{"compound": "TiTaPt2Si4", "space_group": "P2/m", "method": "PET-OMat-S (machine-learned potential)", "bulk modulus K [GPa]": 159}
{"compound": "Cd4SSe2Te", "space_group": "Cm", "method": "PET-OMAD-S (machine-learned potential)", "bulk modulus K [GPa]": 50}